Computed values

With HSE06, we obtain for BaSrIn<sub>4</sub>O<sub>8</sub> (space group Pm, No. 6) a hole effective mass (harmonic mean over directions) of 1.433 mₑ, a Voigt–Reuss–Hill shear modulus of 44.71 GPa, a VRH Young's modulus of 118.3 GPa, a Γ-point frequency of the computational cell's topmost phonon branch of 570.0 cm⁻¹, an excess enthalpy over a mechanical mixture of P21/m BaIn<sub>2</sub>O<sub>4</sub> and P21/m SrIn<sub>2</sub>O<sub>4</sub> of 6.066 meV/atom and a ν<sub>H</sub> of 0.324.

With LDA, we obtain for Sn<sub>2</sub>Ge<sub>3</sub>Si<sub>3</sub> (space group Cm, No. 8) (remark: doubtful: the gap is so narrow that the bands may be inverted) a hole effective mass (harmonic mean over directions) of 0.107 mₑ.

Calculations on KNa2P (space group Pmmn) with HSE03 (remark: doubtful) yield a hole effective mass (harmonic mean over directions) of 0.422 mₑ.

Calculations on CsBaP (space group P4/nmm, No. 129) with r2SCAN (remark: doubtful) yield a hole effective mass (harmonic mean over directions) of 1.248 mₑ.

Calculations on Lu<sub>2</sub>TiO<sub>5</sub> (space group C2/c, No. 15) with r²SCAN+rVV10 (remark: doubtful) yield a hole effective mass (harmonic mean over directions) of 3.526 mₑ.

Calculations on Sr<sub>2</sub>HfZrO<sub>6</sub> (space group I4/m, No. 87) with PBEsol (remark: doubtful: two programs disagree under PBEsol) yield a hole effective mass (harmonic mean over directions) of 0.806 mₑ.

With r²SCAN+rVV10, we obtain for Cd<sub>5</sub>SSe<sub>3</sub>Te (space group R3m, No. 160) a hole effective mass (harmonic mean over directions) of 0.280 mₑ.

Calculations on MgCd<sub>4</sub>SeS<sub>4</sub> (space group I-4, No. 82) with PBEsol+D3(BJ) yield a hole effective mass (harmonic mean over directions) of 0.384 mₑ.

Calculations on Ga5AsSb4 (space group I-4m2) with r2SCAN yield a hole effective mass (harmonic mean over directions) of 0.058 mₑ.

Calculations on TiSiC2 (space group Pmn21) with BEEF-vdW (remark: doubtful) yield a hole effective mass (harmonic mean over directions) of 1.501 mₑ.

With MS0, we obtain for CaAl<sub>2</sub>O<sub>4</sub> (monocalcium aluminate) (space group Fd-3m, No. 227) a hole effective mass (harmonic mean over directions) of 2.913 mₑ.

Calculations on Rb2Na4Ag2SO3 (space group Pm) with HSE06 yield a hole effective mass (harmonic mean over directions) of 1.772 mₑ, a Voigt–Reuss–Hill shear modulus of 13.51 GPa, a VRH Young's modulus of 35.11 GPa, a Γ-point frequency of the computational cell's topmost phonon branch of 576.5 cm⁻¹, a ν<sub>H</sub> of 0.299 and a polycrystalline longitudinal sound velocity of 3.643 km s⁻¹.

With rev-vdW-DF2, we obtain for SrSbNO<sub>2</sub> (space group Ima2, No. 46) (remark: doubtful) a hole effective mass (harmonic mean over directions) of 1.284 mₑ.

With PBEsol, we obtain for CaMgS<sub>2</sub> (space group Cmcm, No. 63) (remark: doubtful) a hole effective mass (harmonic mean over directions) of 0.497 mₑ.

Calculations on LiZnNO<sub>4</sub> (space group I-4, No. 82) with PBEsol (remark: doubtful) yield a hole effective mass (harmonic mean over directions) of 3.345 mₑ.

Calculations on ScCuSSe (space group C2/m) with PBEsol yield a hole effective mass (harmonic mean over directions) of 0.312 mₑ, a Voigt–Reuss–Hill shear modulus of 34.45 GPa, a VRH Young's modulus of 88.80 GPa, a ν<sub>H</sub> of 0.289, a polycrystalline longitudinal sound velocity of 4.895 km s⁻¹ and a shear sound speed (polycrystalline) of 2.668 km s⁻¹.

Calculations on CsRbCaH<sub>4</sub> (space group I4mm, No. 107) with PBEsol+D3(BJ) yield a hole effective mass (harmonic mean over directions) of 0.953 mₑ, a Voigt–Reuss–Hill shear modulus of 12.72 GPa, a VRH Young's modulus of 31.54 GPa, a second-order elastic constant C<sub>11</sub> of 45.93 GPa and a second-order elastic constant C<sub>12</sub> of 8.64 GPa.

Calculations on YScAlN<sub>3</sub> (space group P3m1, No. 156) (uniaxially strained by +2% along [0001]) with vdW-DF-cx yield a hole effective mass (harmonic mean over directions) of 0.428 mₑ.

With HLE17, we obtain for Ti2CN4 (space group P-3m1) a hole effective mass (harmonic mean over directions) of 2.014 mₑ.

With PBEsol, we obtain for Zn<sub>5</sub>Se<sub>3</sub>STe (space group Cm, No. 8) a hole effective mass (harmonic mean over directions) of 0.416 mₑ, a Voigt–Reuss–Hill shear modulus of 28.72 GPa, a VRH Young's modulus of 74.88 GPa, a Γ-point frequency of the computational cell's topmost phonon branch of 307.5 cm⁻¹, an excess enthalpy over a mechanical mixture of Imm2 Zn<sub>5</sub>Se<sub>4</sub>Te and Imm2 Zn<sub>5</sub>S<sub>4</sub>Te of 2.963 meV/atom and a ν<sub>H</sub> of 0.304.

Calculations on Fr<sub>2</sub>Ag<sub>3</sub>Cl<sub>5</sub> (space group C2/m, No. 12) with r2SCAN (remark: doubtful) yield a hole effective mass (harmonic mean over directions) of 1.757 mₑ.

With PBEsol, we obtain for BSi<sub>2</sub>P (space group I-42d, No. 122) (remark: doubtful: the gap is so narrow that the bands may be inverted) a hole effective mass (harmonic mean over directions) of 0.292 mₑ.

Calculations on Cs<sub>2</sub>Cd<sub>2</sub>BrCl<sub>5</sub> (space group Cm, No. 8) with r2SCAN (remark: doubtful) yield a hole effective mass (harmonic mean over directions) of 2.050 mₑ.

Calculations on Al6P2AsSb3 (space group P3m1) with r2SCAN yield a hole effective mass (harmonic mean over directions) of 0.299 mₑ.

With mBEEF, we obtain for KCsLi<sub>2</sub>S<sub>2</sub> (space group P4mm, No. 99) a hole effective mass (harmonic mean over directions) of 1.259 mₑ.

With PBEsol+D3, we obtain for Ba<sub>2</sub>La<sub>2</sub>Cu<sub>2</sub>S<sub>4</sub>TeSe (space group Amm2, No. 38) (remark: doubtful) a hole effective mass (harmonic mean over directions) of 0.683 mₑ.

With N12, we obtain for AlB<sub>2</sub>P<sub>2</sub>As (space group Imm2, No. 44) a hole effective mass (harmonic mean over directions) of 0.270 mₑ, a Voigt–Reuss–Hill shear modulus of 89.05 GPa, a VRH Young's modulus of 215.9 GPa, a ν<sub>H</sub> of 0.213 and an estimated Vickers hardness (empirical correlation) of 13.45 GPa.

With r²SCAN+D3(BJ)-ATM, we obtain for Al4Te3S (space group Cm) a hole effective mass (harmonic mean over directions) of 0.502 mₑ, a Γ-point frequency of the computational cell's topmost phonon branch of 452.2 cm⁻¹ and an excess enthalpy over a mechanical mixture of P-3m1 AlTe and P-3m1 AlS of 42.64 meV/atom.

With PBEsol, we obtain for Al<sub>7</sub>As<sub>3</sub>Sb<sub>4</sub> (space group R3m, No. 160) a hole effective mass (harmonic mean over directions) of 0.243 mₑ, a Voigt–Reuss–Hill shear modulus of 32.25 GPa, a VRH Young's modulus of 82.01 GPa, a second-order elastic constant C<sub>11</sub> of 107.6 GPa and a second-order elastic constant C<sub>12</sub> of 37.27 GPa.

With r2SCAN, we obtain for Ga<sub>3</sub>AlN<sub>3</sub>P (space group R3m, No. 160) a hole effective mass (harmonic mean over directions) of 0.375 mₑ.

With SCAN, we obtain for Ba<sub>2</sub>LuPO<sub>6</sub> (space group Fm-3m, No. 225) (remark: doubtful) a hole effective mass (harmonic mean over directions) of 1.850 mₑ.

With r2SCAN, we obtain for Cd5ZnS4Te2 (space group Cm) a hole effective mass (harmonic mean over directions) of 0.338 mₑ and a Γ-point frequency of the computational cell's topmost phonon branch of 294.6 cm⁻¹.